Calculated properties

Task: estimate the r2SCAN result for an N DB with two Si back bonds and one Ga back bond near the Si3N4/GaN interfaces on the polar faces (1.1 Å into the amorphous Si3N4 from interface 1, the Ga face, (0001), of GaN against Si3N4, total charge 0, reaction: N-H → bare N + H on a nearby anion) (remark: one path at one site in one model; only H's modes are counted; not checked against measurements).
Answer: zero-point energy correction to the forward activation energy, with hydrogen -0.151 eV, ΔZPE of the forward barrier for D -0.107 eV, zero-point correction to the reverse barrier with hydrogen -0.147 eV, ΔZPE‡_rev (D) -0.104 eV, zero-point vibrational energy (ZPVE) correction to the energy of reaction, with H -0.005 eV and difference in zero-point energy between products and reactants, with deuterium -0.003 eV

Q: What does B3LYP-D4/C-PCM with 12 explicit outer waters give for aqueous [ZrF6]²⁻ (octahedral, singlet)?
A: The d_avg(Zr–F) is 2.034 Å, the number of hydrogen bonds donated to outer-sphere water molecules is 0.00 and the number of hydrogen bonds donated to the solute by outer-shell water molecules is 9.

Task: estimate the r2SCAN ΔSCF on r2SCAN+rVV10 geometries result for an N atom (in C2H8NSi; bonded to 2 C and Si, and to Zn of the surface) of reacted SiH3(NMe2) (split into C2H8NSi (on O and Zn) and H (on Ga)) on bare a-InGaZnO4 (coverage 0.86 per nm²) (remark: not checked against measurements; one small patch, and a learned potential made the glass; other products may be lower).
Answer: core-level N 1s binding-energy shift (relative to N bonded to 2 C and Si in gaseous SiH3(NMe2)) 1.18 eV, initial-state part of the N 1s shift (relative to N bonded to 2 C and Si in gaseous SiH3(NMe2)) 2.66 eV and final-state (screening) part of the N 1s shift (relative to N bonded to 2 C and Si in gaseous SiH3(NMe2)) -1.48 eV

Q: What does optB88-vdW//rev-vdW-DF2 give for the (301) surface of CoSi (P213) (outer planes as cut: Si/Si/Co/Co at depths of 0.0/0.1/0.4/0.6 Å) (remark: not checked against measurements)?
A: The surface energy per unit area is 2.4 J m-2.

Task: estimate the rev-vdW-DF2 result for adsorbed Sb cluster of size n = 4 on Si(111) whose top Si atoms each carry one H (lowest form found, unreacted with the surface) (remark: the same calculation in r2SCAN+rVV10 missed its lab check).
Answer: average binding energy per atom of the supported cluster, free-atom reference (positive = bound) 2.52 eV

Task: estimate the ωB97X-D3(BJ) result for gaseous TaCl4(OSiMe3)⁻ (doublet, anion of: tetrachloro(trimethylsiloxo)tantalum).
Answer: Hirshfeld atomic charge of Ta 0.50 e, lowest Hirshfeld partial charge on any Cl atom -0.35 e, maximum Cl partial atomic charge (Hirshfeld) -0.29 e, Hirshfeld charge on the trimethylsiloxo ligand -0.26 e, Hirshfeld N_α − N_β for the Ta atom 0.78 and lowest Hirshfeld spin population on a single Cl atom 0.05

Q: What does RPBE//rev-vdW-DF2 give for CH2NH* → CHNH* + H* on C49 TiSi2(021) (Si-terminated, a < c < b setting) (remark: the surface itself rearranges)?
A: The transition-state energy relative to the adsorbed reactant is 0.92 eV.

Task: estimate the ωB97M(2) with measured sublimation enthalpies and rev-vdW-DF2's formation energy of the solid result for the reaction Ni(CH2CHCH2)Cp(g) + SiH3N(CH3)2(g) → NiSi(s) + 8/5 CpH(g) + CH3NCH2(g) + 11/5 H2(g) (remark: the same calculation in ωB97M-V missed its lab check).
Answer: ΔH(298 K) of reaction 1.31 eV

Task: estimate the transition-state theory on rev-vdW-DF2//r2SCAN+rVV10 result for the reaction MoO2Cl2 → MoO2Cl* + Cl* at a full inhibitor layer of diethyl sulfide (bound by Et2S → C2H5S* + C2H5*; 2.2 per nm²) on bare TiN(100) slab (1.78 nm² cell, gas at 10 Pa) (remark: not checked against measurements; its electronic state is in doubt; the product can fall back, so it assumes a further step that takes 1 s; with estimated vibrations).
Answer: log10 of the site-normalised net rate (s⁻¹) at 250 °C, parallel reactions not considered 2.6, log10 of the site-normalised net rate (s⁻¹) at 400 °C, parallel reactions not considered 2.3 and log10 of the site-normalised net rate (s⁻¹) at 550 °C, parallel reactions not considered 1.7

Q: What does transition-state theory on r2SCAN+rVV10 (no better than guessing on published processes) give for the initial uptake of MoO2Cl2 after the inhibitor (dimethylamino)trimethylsilane (100 Pa; a full layer wherever it stays) on Si(100)-(2×1), with one OH and one H on each dimer, and every OH on the same side of the row versus amorphous HfO2 with 6.7 OH per nm² (precursor at 10 Pa) (remark: this method missed its lab check on sticking probabilities; first steps on ideal surfaces, not a film's selectivity; one patch of a glass that a learned potential made; this approach missed its lab check on selectivity; uptake on hydroxylated Si may be too low)?
A: The log10 of the uptake rate on hydroxylated Si over that on HfO2 (250 °C) is -22.6.

Q: What does r2SCAN with semicore states give for an O atom (bonded to 4 In at 2.16 to 2.26 Å) in In-Ga-Zn oxide (amorphous, 4:1:1 metal atomic ratio) (defect-free, quenched sample 2) (remark: such values missed their lab check; a learned potential made the glass)?
A: The ¹⁷O NMR quadrupolar coupling parameter C_Q is 1.86 MHz.

Task: estimate the a mean-field microkinetic model on r2SCAN+rVV10//rev-vdW-DF2 (worse than guessing on published processes) result for thermal ALD of RhAl on Al/Rh-terminated RhAl(110) from RhF6, then AlI3, then H2 (doses: 10 Pa for 2 s then 100 Pa for 10 s then 100 Pa for 10 s, with 5 s purges) (remark: this model missed its lab check; saturation is unsure, as dense layers rebuild the surface; self-limited growth, off the film's composition, with solid AlF3 favoured; not yet steady).
Answer: net Al deposition per ALD cycle at 100 °C 0.00 atoms/nm² and net Rh deposition per ALD cycle at 100 °C 0.91 atoms/nm²

Q: What does HSE06 on r2SCAN geometries give for an In atom (bonded to 4 O; 3.67 Å from the defect) at an O vacancy holding one H (charge -1; as H on metal; the missing O was bonded to 4 In; nearest metals In at 1.7 Å, In at 1.9 Å, In at 2.2 Å, In at 3.1 Å and In at 3.7 Å) in In-Ga-Zn oxide (amorphous, 10:1:1 metal atomic ratio) (remark: such values missed their lab check, which had only other elements; a learned potential made the glass; it may ionize in a larger cell; metals trap two of the electrons, and in HSE06 such forms are almost never as stable as charge +1)?
A: The C_Q(¹¹⁵In) is 113 MHz.

Task: estimate the optB88-vdW//rev-vdW-DF2 result for PF3_ads → PF2_ads + F_ads on aluminum-terminated RuAl(100) (remark: the same calculation in rev-vdW-DF2 missed its lab check; an adsorbate has partly split; the saddle has no imaginary mode on a rigid slab; the top lies below the separated reactants or products).
Answer: transition-state energy relative to the adsorbed reactant -0.01 eV

Task: estimate the r2SCAN ΔSCF result for a Ga atom (neighbours O at 1.90, 1.96, 1.99 and 2.17 Å; H at 1.67 Å; nearest metal Ga at 3.05 Å; 1.67 Å from the defect) at an O vacancy holding one H (charge +1; as H on metal; the missing O was bonded to 1 In and 2 Ga; nearest metals Ga at 1.8 Å, Ga at 2.2 Å, In at 2.5 Å, Ga at 2.8 Å and In at 3.6 Å) in a-InGaO (In:Ga = 1:1) (remark: not checked against measurements; a learned potential made the glass; without the cell's charged background, about 0.2 eV higher per unit of positive charge).
Answer: ΔBE(Ga 2p) relative to the Ga mean in the defect-free film 0.01 eV

Q: What does B2GP-PLYP-D3(BJ)//ωB97X-D3(BJ) give for the gas-phase ion-pair formation e⁻ + InCl2(NEtMe) → InCl(NEtMe)⁺ (rearranged) + Cl⁻ + e⁻ (remark: not checked against measurements)?
A: The E_th (thermochemical, 0 K) is 7.07 eV.